DFT results

[ωB97M(2) with measured sublimation enthalpies] reaction RhCl(PF3)2(g) + 1/4 CH3OH(g) + 1/8 O2(g) → Rh(s) + 2 PF3(g) + 1/4 CO2(g) + HCl(g) (remark: the same calculation in ωB97M-V missed its lab check): ΔH_rxn(298 K) = -0.70 eV
[ωB97M(2) with measured sublimation enthalpies] the reaction MoCp(CO)2(NO)(g) + 1/4 CH3CH(CH3)OH(g) → Mo(s) + 1/4 CH3C(CH3)O(g) + 11/8 CH2CHCCH(g) + 3/2 CO2(g) + 1/2 N2(g) (remark: the same calculation in ωB97M-V missed its lab check): ΔH_rxn(298 K) = 0.87 eV
[ωB97M(2) with measured sublimation enthalpies] reaction Ru(CH2CHCHCH2)(PhEt)(g) + 24 O3(g) → Ru(s) + 12 CO2(g) + 8 H2(g) + 24 O2(g), PhEt: ethylbenzene (remark: the same calculation in ωB97M-V missed its lab check): ΔH_rxn(298 K) = -94.18 eV
[CCSD(T) with measured sublimation enthalpies] reaction IrH(PF3)4(g) + 6 H2(g) + 11/3 NH3(g) → Ir(s) + 11/6 N2(g) + 4 PH3(g) + 12 HF(g): ΔH_rxn(298 K) = 9.66 eV